At the DFT (r2SCAN) level, a Ga atom (bonded to 5 O at 1.86 to 2.29 Å) in underdense amorphous InGaZnO4 of density 5.53 g/cm³ (quenched structure 3, no defects) (remark: such values missed their lab check; a learned potential made the glass) shows a ⁷¹Ga NMR quadrupolar coupling parameter C_Q of -24.6 MHz and a quadrupolar asymmetry parameter η_Q of 0.61.